Simulation summary

trigonal ordered Ba₀.₅Sr₀.₅AgZn in P-3m1
functional: PBEsol
lowest optical phonon at the zone centre (negative if imaginary): 62.14 cm⁻¹
resistivity from phonons at 300 K (in the basal plane): 15.61 μΩ cm
resistivity from phonons at 300 K (along c): 42.16 μΩ cm
electron-phonon coupling constant λ: 0.353
electrons' mean free path at 300 K: 9.166 nm

monoclinic In₂MgCu₂Se₅ in Cm
functional: PBEsol
lowest optical phonon at the zone centre (negative if imaginary): 36.59 cm⁻¹

cubic Pd₃Mn in Pm-3m, with the lattice vectors of MnNi₃
functional: PET-OMat-S (machine-learned potential)
lowest optical phonon at the zone centre (negative if imaginary): 228.8 cm⁻¹

cubic GaCu₄Sc in F-43m
functional: PBEsol
lowest optical phonon at the zone centre (negative if imaginary): 82.12 cm⁻¹

tetragonal ordered In₀.₂Al₀.₈P₀.₆As₀.₄ in I-4m2, with the lattice vectors of InGa₄P₃As₂
functional: PBEsol
lowest optical phonon at the zone centre (negative if imaginary): 51.97 cm⁻¹

SOI2 in P21/m, on the lattice of SOBr2
functional: rVV10
lowest optical phonon at the zone centre (negative if imaginary): 36.62 cm⁻¹

tetragonal CuNbTiHf in P4mm
functional: HSE06
lowest optical phonon at the zone centre (negative if imaginary): 111.4 cm⁻¹

NbRu2 in P63/mmc
functional: PET-OMat-S (machine-learned potential)
lowest optical phonon at the zone centre (negative if imaginary): -64.64 cm⁻¹